Calculations on rhombohedral SnHfO3 [No. 160] with PET-OMAD-S+D3(BJ) (machine-learned potential) yield an elastic-constant Debye temperature T_D of 360.0 K.
With r²SCAN, we obtain for cubic YCo4Ga [No. 216] a cell length a of 6.952 Å, a density of 7.795 g/cm^3, an average nearest-neighbour interatomic distance of 2.599 Å, a min. Co–1NN distance of 2.458 Å and a maximum distance from Co to its first-shell neighbors of 2.458 Å.
Calculations on VCo3Se4 [P-43m] with r²SCAN yield an electronic density of states near the Fermi level (within about 0.2 eV) of 0.630 states/eV per atom.
Calculations on anti-CdI2-type dititanium oxide ([11-20]–[1-100] shear strain: +4.5%) with HSE (remark: without LO-TO splitting) yield a highest phonon wavenumber at q = 0 (without LO–TO splitting) of 515 1/cm.
With r²SCAN+SOC, we obtain for tetragonal Zr4CdGa [No. 97] (+2% uniaxial strain parallel to [110]) a cell volume per atom of 21.5 Å3/atom.
Measurements on unstrained NiTi (martensite, P21/m) find a band gap of 0 eV (metallic, no gap). Calculations on B19′ NiTi (+2% uniaxial strain parallel to [100]) with HSE yield a computed band-gap energy of 0.00 eV.
Calculations on LiSrCuF6 [P312] with r²SCAN+D4 yield a computed band-gap energy of 2.11 eV.
Calculations on tetragonal Ta2Se [No. 129] (+3% equibiaxial strain in (001), other strain components zero) with rVV10 yield an electronic density of states near the Fermi level (within about 0.2 eV) of 0.623 states/eV per atom, a total energy per atom referenced to zero strain of 33.26 meV/atom and a ⟨σ_∥⟩ (tension positive) of 8.610 GPa.
Calculations on monoclinic InGa3SbAs3 [No. 6] with HSE yield a formation energy per atom of -0.36 eV atom⁻¹.
With PET-OMat-S (machine-learned potential), we obtain for rhombohedral La2NiTe [No. 166] a lowest ω_opt(Γ) (< 0 if imaginary) of 61.49 1/cm.
With HSE, we obtain for trigonal Ca3Mg2Cu2As4 [No. 164] (keeping the Sr3Mg2Cu2As4 lattice) a computed band-gap energy of 0.92 eV.
Calculations on tetragonal Nb4CuAl [No. 97] with SevenNet-0 (machine-learned potential) (remark: without LO-TO splitting) yield a highest phonon wavenumber at q = 0 (without LO–TO splitting) of 289 1/cm.